Computed values

formula; system; functional; remark; result
GaN (gallium nitride); Ga-on-N antisite, charge +2, spin 1, about C3v symmetry, nucleus: Ga with 4 Ga at 2.37 to 2.59 Å, part of the defect and with the most spin; r²SCAN on HSE06 geometries; -; "e²qQ/h for ⁶⁹Ga 94.8 MHz; local spin population from Voronoi analysis 0.724 electrons"
indium zinc oxide (amorphous, 1 In per 5 Zn); "Zn atom (bonded to 5 O; 3.96 Å from the defect) at interstitial H (charge -1; as H on metal; nearest metals Zn at 1.7 Å, Zn at 1.7 Å, In at 2.7 Å, In at 3.0 Å and Zn at 3.0 Å)"; HSE06 on r²SCAN geometries; "such values missed their lab check; a learned potential made the glass; usually not the lowest form at this charge; the sign means little, as η is near 1"; ⁶⁷Zn quadrupole coupling C_Q (eQV_zz/h) 20.3 MHz
two-atom system of uncharged Al and Tl in free space; vs. E_cm, classical scattering on the repulsive part of V(r), lowest state found; scalar-relativistic PBE0; not checked against measurements; "momentum transfer cross-section σ_mt at a collision energy of 100 eV 4.14 Å²; momentum transfer cross-section σ_mt at a collision energy of 300 eV 2.55 Å²; momentum transfer cross-section σ_mt at a collision energy of 1000 eV 1.32 Å²; momentum transfer cross-section σ_mt at a collision energy of 3000 eV 0.659 Å²"
a free-standing (100) film of 6 cation layers cut from rock salt (Fm-3m) AlN; bare; r²SCAN on r²SCAN+rVV10 geometries; not checked against measurements; "E_surf (mean of both faces) 1.54 J/m²; formation energy E_f with respect to bulk wurtzite (P63mc) 591.3 meV per cation; energy of the crystal that it was cut from relative to the bulk wurtzite (P63mc) phase 331.0 meV per cation; absolute vacuum-level difference between the two surfaces 0.01 eV"
amorphous In-Ga-Zn oxide (In:Ga:Zn = 2:2:1); "O atom (bonded to 1 In, 1 Ga and 1 Zn; 1.94 Å from the defect) at interstitial H (charge -1; as a hydroxyl; nearest metals Ga at 2.4 Å, Zn at 2.4 Å, Ga at 2.6 Å, In at 2.8 Å and Zn at 2.9 Å)"; DFT-r2SCAN; "not checked against measurements; a learned potential made the glass; it may ionize in a larger cell; metals trap two of the electrons, and in HSE06 such forms are almost never as stable as charge +1; without the cell's charged background, about 0.2 eV higher per unit of positive charge; with the core hole its sign may differ"; "ΔE_B(O 1s, initial state) with respect to the pristine-film O average -0.20 eV; initial-state O 1s core-level binding energy shift relative to the same atom in the defect-free structure 0.24 eV"
two-atom system of uncharged Ti and Co in free space; screened-to-unscreened ratio of the internuclear potential, for the lowest state found; scalar-relativistic r²SCAN; not checked against measurements; "screening function φ(0.5 Å) 0.0622; screening function φ(0.6 Å) 0.0376; screening function φ(0.7 Å) 0.0232"
subsurface O interstitial at the Al-terminated Al3Ti(110) surface; 1.4 O nm⁻², minimum-energy subsurface site no deeper than 2.15 Å; r²SCAN+rVV10 on rescaled rev-vdW-DF2 geometries; the same calculation in rev-vdW-DF2 missed its lab check on pure metals; "E_abs (O reference: H2O(g) − H2(g), exothermic if < 0) -0.49 eV; relative energy vs. surface O 1.56 eV"
CCHCHC(C)O adsorbed on Ir(211); -; r²SCAN+rVV10//rev-vdW-DF2; the same calculation in rev-vdW-DF2 missed its lab check; reaction energy to form it from the gases CH4, H2O and H2 5.50 eV
wurtzite GaN with Mg on 8.33% of the cation sites and O on 8.33% of the anion sites; stress-free, one quasi-random Ga44Mg4N44O4 cell; DFT (LDA); not checked against measurements; "κ_⊥ (static, perpendicular to c, fixed strain) 9.58; low-frequency dielectric constant for E ∥ c, clamped cell 10.73"
3C-silicon carbide; S at the C position; DFT-r2SCAN; -; "number of unpaired spins in charge state +2 0.0; number of unpaired spins in charge state +1 1; S site-projected magnetic moment inside the PAW augmentation sphere, defect charge +1 0.01 μ_B"
SiO2(101) (α-cristobalite, single SiOH: 4.9 nm⁻²); "N atom (in C4H13N2OSn; bonded to 2 C and Sn; one of 2 alike) of the adsorbed product of the step O-Sn(NMe2)3* + H2O → O-Sn(NMe2)2(OH)* + HNMe2 (earlier: Sn(NMe2)4 binds at O-H and loses NMe2 as HNMe2), coverage = 0.61/nm2"; HSE06 ΔSCF on r²SCAN+rVV10 geometries; "its lab check passed, but had no case like this; the product may have lower forms"; N 1s XPS binding energy referred to the vacuum level of the surface before adsorption and calibrated to a single measured peak 404.27 eV
amorphous Si2N2O network; reaction Si-N + HBr → Si-Br + H-N of one molecule with one Si-N bond, at one 1.75 Å bond picked as typical, with the attacked Si bonded to 2 O and 2 N, and the leaving N to 3 Si at angles of 131° and 132° to the bond, before the molecule comes; r²SCAN+rVV10; a learned potential made the glass; "net atomic charge on the attacked Si (Bader) 3.18 e; Bader charge on the leaving N atom -2.27 e"